Crystal  Space group  System  Functional  Remark  Result
monoclinic zirconium dioxide  -  pair made of Nb substituting for Zr and C substituting for O, C1-symmetric defect at the 4-fold O site, q = -1  HSE06 at r2SCAN's lattice  -  length of the defect's C-Nb bond 1.917 Å
fcc Al(100) under a thin melt-quenched Al2O3 layer  -  layer of 51 atoms per nm², mean of 2 samples, 128 Å² surface cell  PBEsol + Boltzmann transport  the same calculation in r2SCAN missed its lab check; a learned potential made the layer  complement of the specularity parameter, 1 - p (0 for specular scattering) 0.731; (ρ_film − ρ_0)·t/2 for a thick film with two identical surfaces 7.74 μΩ cm nm
complexation equilibrium [Cd(H2O)7]²⁺ + HO2⁻ ⇌ [Cd(HO2)(H2O)5]⁺ + 2 H2O in water  -  ligand, in any protonation state: peroxide  LC-ωPBE-D3(BJ)/SMD//B3LYP-D4 with no outer waters  the same calculation in ωB97M-V/SMD missed its lab check; the method's mean absolute error on like measurements is 8.8 log units; a structure keeps a stray imaginary mode  log₁₀ K_bind (25 °C) 10.6
the gas-phase abstraction SiH3I + H → SiH3 + HI  -  -  transition-state theory with Eckart tunneling on PBE0-D3(BJ)//ωB97X-D3(BJ)  -  log10(k_∞/cm³ molecule⁻¹ s⁻¹) at 100 °C -11.6; log10(k_∞/cm³ molecule⁻¹ s⁻¹) at 200 °C -11.1; log10(k_∞/cm³ molecule⁻¹ s⁻¹) at 300 °C -10.9; log10(k_∞/cm³ molecule⁻¹ s⁻¹) at 400 °C -10.6
diplatinum silicide  I4/mmm  cleavage fracture on (100) planes, interlayer spacing 1.97 Å at the cut, mixed Pt/Si termination on both faces  DFT-r2SCAN  -  normal traction T_n at rigid opening δ = 1.4 Å 10.7 GPa; normal traction T_n at rigid opening δ = 1.9 Å 5.22 GPa; normal traction T_n at rigid opening δ = 2.6 Å 1.95 GPa; normal traction T_n at rigid opening δ = 3.6 Å 0.45 GPa
Mo (110), bare  -  reaction MoO2Cl2 → MoOCl2* + O* at a full inhibitor layer of aniline (bound by aniline → C6H6N* + ½ H2; 2.6 per nm²), A = 1.54 nm², P = 10 Pa  transition-state theory on r2SCAN+rVV10  not checked against measurements; the adsorbed precursor is ionized, so this holds only at about one per cell; the inhibitors move aside, over an unknown barrier; the product can fall back, so it assumes a further step that takes 1 s; with estimated vibrations  log10 of the net turnover frequency in s⁻¹ at 250 °C, neglecting competing reactions -3.3; log10 of the net turnover frequency in s⁻¹ at 400 °C, neglecting competing reactions -5.8; log10 of the net turnover frequency in s⁻¹ at 550 °C, neglecting competing reactions -7.3
bare cubic TaN(100), distorted  -  MoO2Cl2 adsorbed, 1.54 nm² cell  rev-vdW-DF2//r2SCAN+rVV10  not checked against measurements; its electronic state is in doubt; the ideal slab's distortion is peculiar to this cell  energy change on adsorption of the intact molecule (negative if bound) -5.81 eV
diamond cubic silicon  Fd-3m  Ge interstitial, μ_tot(q = 0) = 0 μB, μ_tot(q = -1) = 1 μB  HISS  such barriers missed their lab check, and real ones can be far lower  classical electron capture barrier at charge 0 from the configuration coordinate diagram 0.00 eV; E_b (Marcus), electron capture, q = 0 0.00 eV
4H-SiC  P63mc  Y on C's site, 4H polytype, quasi-cubic (k) C site, charge +3, Y relaxed off the site, like an interstitial beside a vacancy, no free-carrier scattering, 1e20 defects/cm³  PBEsol (partly with r2SCAN force constants) + T-matrix and Boltzmann transport  the same calculation in r2SCAN missed its lab check on dopants that give free carriers; the defect's scattering is probably a little low; from a small supercell, whose images affect the defect strongly; sensitive to a small gap between the defect's levels  average defect scattering rate of 2 THz phonons from the force-constant difference alone 0.70 ns⁻¹; average defect scattering rate of 3 THz phonons from the force-constant difference alone 4.9 ns⁻¹; average defect scattering rate of 4 THz phonons from the force-constant difference alone 71 ns⁻¹; average defect scattering rate of 6 THz phonons from the force-constant difference alone 160 ns⁻¹; average defect scattering rate of 8 THz phonons from the force-constant difference alone 230 ns⁻¹; average defect scattering rate of 12 THz phonons from the force-constant difference alone 240 ns⁻¹
amorphous In-Ga-Zn oxide (In:Ga:Zn = 2:3:1)  -  O atom (bonded to 2 Ga and 1 Zn; 3.09 Å from the defect) at an O vacancy (charge 0; the missing O was bonded to 1 In and 2 Ga; nearest metals Ga at 1.4 Å, Ga at 1.7 Å, In at 2.3 Å, Ga at 3.5 Å and Zn at 3.6 Å)  LAK on r2SCAN geometries  such values missed their lab check; a learned potential made the glass  ¹⁷O quadrupole coupling C_Q (eQV_zz/h) 6.12 MHz
clean (110)-oriented RuAl surface  -  C atom (bonded to 3 C and Ru) of intact adsorbed Ru(EtCp)2, surface coverage 1.00 nm⁻²  r2SCAN+rVV10  partly dissociated, with a bond stretched by over 18%; at best metastable, as a reacted form is lower  shortest C–C bond 1.41 Å; length of the longest carbon–carbon bond 1.48 Å; carbon–ruthenium bond length 2.37 Å; z − z(top heavy atom of the adsorbate-free surface) 3.1 Å
OH-terminated wz-CoO(0001), 5.7 bridge-bonded OH per nm², a model for cobalt's native oxide  -  full inhibitor layer of acetylacetone (enol) (bound by Hacac + OH* → C5H7O2* + H2O), 1.40 nm² surface unit cell, packing density 2.8 molecules/nm²  rev-vdW-DF2//r2SCAN+rVV10  r2SCAN+rVV10 missed its lab check on layers' densities and losses; this method nearly closes the oxide's gap  mean ΔE_r per molecule -0.59 eV; reaction energy for re-adsorption of the most weakly bound molecule -0.36 eV
amorphous ternary oxide containing indium and gallium in a mole ratio of 1 to 2  -  Ga atom (bonded to 4 O; to 5 O without the defect; 1.75 Å from the defect) at an O vacancy (charge 0; the missing O was bonded to 2 In and 2 Ga; nearest metals Ga at 1.8 Å, In at 1.8 Å, Ga at 2.2 Å, In at 2.8 Å and Ga at 3.5 Å)  LAK on r2SCAN geometries  such values missed their lab check; a learned potential made the glass; includes a lasting rearrangement of the glass  ⁷¹Ga NMR quadrupolar coupling parameter C_Q -15.0 MHz
gas-phase reaction MoF3 → MoF2 + F  -  -  a collision-limit estimate on ωB97M(2)//PBE0-D3(BJ)  not checked against measurements  upper limit of log10 k∞ (k∞ in s⁻¹) at 200 °C -41.0; upper limit of log10 k∞ (k∞ in s⁻¹) at 300 °C -30.9; upper limit of log10 k∞ (k∞ in s⁻¹) at 400 °C -23.8
amorphous ternary oxide containing gallium and zinc in a mole ratio of 1 to 1  -  O atom (bonded to 2 Ga and 1 Zn; 3.52 Å from the defect) at an O vacancy holding one H (charge +1; as H on metal; the missing O was bonded to 2 Ga and 1 Zn; nearest metals Zn at 1.9 Å, Ga at 2.1 Å, Ga at 2.2 Å, Ga at 3.2 Å and Zn at 3.2 Å)  DFT-r2SCAN  such values missed their lab check; a learned potential made the glass  ¹⁷O quadrupole coupling C_Q (eQV_zz/h) 5.08 MHz; quadrupole asymmetry parameter η 0.66
surface reaction SiH3I* → SiH3* + I* on the Si-terminated MnP-type RhSi(011) surface (axes b < a < c)  -  -  r2SCAN+rVV10//rev-vdW-DF2  the same calculation in rev-vdW-DF2 missed its lab check; a pose with a barely broken bond is lower; no saddle was found on the path  barrier along the proposed path, relative to the adsorbed reactant 0.39 eV